When SrNbO2Se in P4/mmm is calculated with PW91 (remark: doubtful: it includes the strain energy of another functional's geometry), the ΔHf is -2.12 eV/atom.
When LuTiGe in P4/nmm, No. 129 is calculated with DFT-r2SCAN (remark: doubtful: it includes the strain energy of another functional's geometry), the ΔHf is -0.77 eV/atom.